Computed values

| crystal | symmetry | system | method | remark | specific surface energy [J/m2] |
|---|---|---|---|---|---|
| Pb4Se2SnTe3 (010) surface | Imm2, #44 | 9.5 Å thick film | LDA | doubtful: it includes the strain energy of another functional's geometry | 0.28 |
| AuGeZn (110) surface | F-43m, #216 | 6.4 Å thick film | r2SCAN+SOC | doubtful: it includes the strain energy of another functional's geometry | 0.87 |
| HfN2Sc (11-20) surface | R-3m, #166 | 7.9 Å thick film | HSE06 | doubtful: it includes the strain energy of another functional's geometry | 3.08 |
| Cs2CuAuCl6 | I4/mmm | (100) surface, 7.1 Å film | PBEsol | - | 0.13 |
| BrCl2CsPb (100) surface | P4/mbm, #127 | 7.7 Å thick film | r2SCAN+D3(BJ) | doubtful: it includes the strain energy of another functional's geometry | 0.20 |
| OZr3 (10-10) surface | R-3c, #167 | 6.5 Å thick film | optPBE-vdW | doubtful: it includes the strain energy of another functional's geometry | 1.87 |
| orthorhombic lanthanum orthotantalate (110) surface | - | 11.4 Å thick film | PBEsol | - | 0.89 |
| In6MgNiSr2 (10-10) surface | P-3m1, #164 | 6.0 Å thick film | r²SCAN | - | 0.67 |
| NbW4 (100) surface | C2/m, #12 | 19.4 Å thick film | PET-OMAD-S (machine-learned potential) | - | 3.62 |
| GaIn3P3Sb (010) surface | Amm2, #38 | 20.9 Å thick film | r2SCAN+SOC | doubtful: it includes the strain energy of another functional's geometry | 0.75 |
| WC-type SeZr (11-20) surface | - | 15.9 Å thick film | PET-OMat-S (machine-learned potential) | - | 1.13 |
| Ge4Ni (101) surface | P4/nbm, #125 | 3.8 Å thick film | HSE06 | doubtful: it includes the strain energy of another functional's geometry | 0.59 |
| K2Ni3Se4 (010) surface | Fddd, #70 | 7.8 Å thick film | PBEsol | - | 0.77 |
| magnesium hafnate (10-11) surface | R-3, #148 | 13.1 Å thick film | WC | doubtful: it includes the strain energy of another functional's geometry | 1.70 |
| Au2Nb2Rh (010) surface | Immm, #71 | 8.0 Å thick film | PBEsol | - | 2.34 |
| KScSe2 (11-20) surface | R3m, #160 | 17.7 Å thick film | r2SCAN+SOC | doubtful: it includes the strain energy of another functional's geometry | 0.53 |